1. ZnHg7SSe7 in P3m1: GGA-PBEsol frequency of the lowest Γ-point optical mode (negative values denote imaginary frequencies) 13.67 cm^-1